According to PET-OMAD-S (machine-learned potential), TaNbNi₂ (P4/mmm, #123) (remark: without LO-TO splitting) has a highest Γ-point phonon frequency of 222 1/cm.
At the r2SCAN level, LaTaN2O (Ima2) (remark: without LO-TO splitting) shows a highest Γ-point phonon frequency of 911 1/cm.
At the LDA level, Ca₃AlO (Pm3̄m, #221) (+1% uniaxial deformation along [110], cell otherwise fixed) (remark: without LO-TO splitting) shows a highest Γ-point phonon frequency of 307 1/cm.
According to rVV10, Sn₃SSe₂Te₃ (P3m1, #156) (remark: without LO-TO splitting) has a highest Γ-point phonon frequency of 212 1/cm.
According to GFN1-xTB (tight binding), Bi4SeTe5 (R-3m) (remark: without LO-TO splitting) has a highest Γ-point phonon frequency of 213 1/cm.
According to r2SCAN, HfPt₂O₆ (P3̄1m, #162) (remark: without LO-TO splitting) has a highest Γ-point phonon frequency of 759 1/cm.
At the HSE06 level, hafnium monosulfide (HfS) (I4₁md, #109) (remark: without LO-TO splitting) shows a highest Γ-point phonon frequency of 363 1/cm.
According to EAM (force field), TaMo₅ (P2/m, #10) (remark: without LO-TO splitting) has a highest Γ-point phonon frequency of 273 1/cm.
According to PET-OMAD-S (machine-learned potential), Pb₅C₄Ge (Cm, #8) (remark: without LO-TO splitting) has a highest Γ-point phonon frequency of 511 1/cm.
According to r2SCAN, ZnGePAs (I2₁2₁2₁, #24) (remark: without LO-TO splitting) has a highest Γ-point phonon frequency of 361 1/cm.
At the LDA level, HgZnSe₂ (P4̄m2, #115) (remark: without LO-TO splitting) shows a highest Γ-point phonon frequency of 221 1/cm.
According to PET-OMAD-S (machine-learned potential), InGa2NAs2 (Imm2) (remark: without LO-TO splitting) has a highest Γ-point phonon frequency of 435 1/cm.
According to PBEsol, Pd₂Ag₂Zn (I4/mmm, #139) (remark: without LO-TO splitting) has a highest Γ-point phonon frequency of 223 1/cm.
At the PET-OMAD-S (machine-learned potential) level, SrPt3Ga2 (P6/mmm) (remark: without LO-TO splitting) shows a highest Γ-point phonon frequency of 238 1/cm.
According to LDA, GeSbS₃ (R3̄, #148) (remark: without LO-TO splitting) has a highest Γ-point phonon frequency of 375 1/cm.
At the r2SCAN level, ScGaN₂ (Cm, #8) ([010] axis strained uniaxially by +1%) (remark: without LO-TO splitting) shows a highest Γ-point phonon frequency of 703 1/cm.
At the SevenNet-0 (machine-learned potential) level, LiSmS₂ (R3̄m, #166) ([0001]–[112̄0] shear strain: +3.38%) (remark: without LO-TO splitting) shows a highest Γ-point phonon frequency of 270 1/cm.
According to PBEsol, molybdenum diarsenide (MoAs₂) (C2/m, #12) ([001]–[010] shear strain: +2.25%) (remark: without LO-TO splitting) has a highest Γ-point phonon frequency of 308 1/cm.
At the PBEsol level, Y₃RuAl₃Si₂ (P6̄2m, #189) (remark: without LO-TO splitting) shows a highest Γ-point phonon frequency of 349 1/cm.
At the MEAM (force field) level, α-titanium ([112̄0]–[11̄00] shear strain: +1.5%) (remark: without LO-TO splitting) shows a highest Γ-point phonon frequency of 257 1/cm.
At the r2SCAN level, CaScCu₂Si₂ (P3̄m1, #164) (remark: without LO-TO splitting) shows a highest Γ-point phonon frequency of 333 1/cm.
At the HSE06 level, L12 FePd3 (Pm-3m) (remark: without LO-TO splitting) shows a highest Γ-point phonon frequency of 219 1/cm.
At the HSE06 level, MgLu₃O (Pm3̄m, #221) (+3% isotropic strain within the (111) plane) (remark: without LO-TO splitting) shows a highest Γ-point phonon frequency of 310 1/cm.
At the CHGNet 0.3.0 (machine-learned potential) level, MgIn₂SnAs₄ (I4̄2m, #121) (remark: without LO-TO splitting) shows a highest Γ-point phonon frequency of 204 1/cm.